## GaMoI2Br4 (space group Pmma, #51)
r2SCAN+U+rVV10 results
density: 4.77 g/cm³
energy above competing phases: 83 meV/atom

## LaHfTaO6 (space group Cm, #8)
DFT-PBE results
density: 7.27 g/cm³
energy above competing phases: 21 meV/atom
cohesive energy: 7.46 eV/atom

## ScTaB4 (space group Pmmm, #47)
DFT-r2SCAN results
density: 7.95 g/cm³
cohesive energy: 7.06 eV/atom
states at Fermi level: 0.10 per eV per atom

## beta-disodium disulfide (space group P6_3/mmc, #194)
DFT-r2SCAN results
density: 2.08 g/cm³
energy above competing phases: -15 meV/atom
cohesive energy: 3.02 eV/atom
expt.: density 2.05 g/cm³ (β, Li2O2 type)

## NiO2 (space group Pnma)
DFT-r2SCAN results
density: 5.59 g/cm³
cohesive energy: 4.29 eV/atom

## KPtBi (space group Pnma), no spin
DFT-r2SCAN results
density: 9.30 g/cm³
cohesive energy: 3.31 eV/atom
states at Fermi level: 0.33 per eV per atom

## Au2MnAl (space group Pmma, #51)
DFT-r2SCAN results
density: 12.14 g/cm³
energy above competing phases: 50 meV/atom
cohesive energy: 3.75 eV/atom
states at Fermi level: 0.32 per eV per atom

## PH3 (space group R3m)
r2SCAN+D4 results
density: 0.87 g/cm³
expt.: PH3 (phase not stated): density 0.896 g/cm³ (138 K, X-ray density, X-ray diffraction)

## LaTcRh2Ga2 (space group Cmmm, #65)
DFT-r2SCAN results
density: 9.04 g/cm³
cohesive energy: 5.04 eV/atom
states at Fermi level: 0.646 per eV per atom

## La4CdZnO6S2 (space group I-4m2, #119)
DFT-r2SCAN results
density: 5.97 g/cm³
energy above competing phases: 49 meV/atom
cohesive energy: 5.80 eV/atom

## NaCa2Al3Si3 (space group P-62m, #189)
DFT-r2SCAN results
density: 2.18 g/cm³
energy above competing phases: 40 meV/atom
cohesive energy: 3.64 eV/atom
states at Fermi level: 0.31 per eV per atom

## Ba3MnSe5 (space group I4/mcm, #140)
r2SCAN+rVV10 results
density: 5.32 g/cm³
energy above competing phases: 81 meV/atom
cohesive energy: 4.39 eV/atom

## Ti3Fe3SiAs2 (space group P-62m, #189)
DFT-r2SCAN results
density: 6.61 g/cm³
energy above competing phases: -11 meV/atom
cohesive energy: 4.99 eV/atom
states at Fermi level: 0.32 per eV per atom

## CoBeP (space group Pnma, #62)
DFT-r2SCAN results
density: 5.11 g/cm³
cohesive energy: 4.07 eV/atom
states at Fermi level: 0.37 per eV per atom

## Li2TiGeO5 (space group P1, #1)
DFT-r2SCAN results
density: 3.78 g/cm³
cohesive energy: 5.37 eV/atom

## InSiI5 (space group Cmme, #67)
r2SCAN+rVV10 results
density: 4.01 g/cm³
energy above competing phases: 145 meV/atom
cohesive energy: 2.46 eV/atom